Within LAK on r²SCAN geometries, an In atom (neighbours O at 2.04, 2.08, 2.14, 2.20 and 2.27 Å; nearest metal Zn at 3.19 Å; 5.29 Å from the defect) at an O vacancy (charge +1; the missing O was bonded to 2 In and 2 Zn; nearest metals Zn at 2.1 Å, In at 2.1 Å, Zn at 2.2 Å, In at 2.3 Å and Ga at 3.7 Å) in amorphous In-Ga-Zn-O (In:Ga:Zn = 5:1:6) (remark: not checked against measurements; a learned potential made the glass; the structure isn't a minimum in HSE06; it may ionize in a larger cell; the isotropic part lacks core polarization; this form is never the stable one in HSE06) is found to have an a_iso(¹¹⁵In) of 80.0 MHz, a ¹¹⁵In hyperfine coupling tensor principal component (smallest in magnitude) of 78.0 MHz, an A_mid(¹¹⁵In) (hyperfine principal value of intermediate magnitude) of 78.0 MHz and a ¹¹⁵In hyperfine interaction along the principal axis of strongest coupling of 82.0 MHz.
An In atom (neighbours O at 2.11, 2.14, 2.23, 2.24, 2.28 and 2.35 Å; nearest metal Ga at 3.03 Å; 5.74 Å from the defect) at an O vacancy with one H 2.5 Å away (charge 0; as H on metal; the missing O was bonded to 2 In and 2 Zn; the metals nearest to the vacant site are In at 2.3 Å, Zn at 2.4 Å, Zn at 2.4 Å, In at 2.8 Å and Zn at 2.9 Å) in glassy InGaZnO4 was studied in LAK on r²SCAN geometries (remark: not checked against measurements; a learned potential made the glass; it may ionize in a larger cell; the isotropic part lacks core polarization; this form is never the stable one in HSE06), where its a_iso(¹¹⁵In) equals 199 MHz, its ¹¹⁵In hyperfine coupling tensor principal component (smallest in magnitude) equals 195 MHz, its A_mid(¹¹⁵In) (hyperfine principal value of intermediate magnitude) equals 195 MHz and its ¹¹⁵In hyperfine interaction along the principal axis of strongest coupling equals 208 MHz.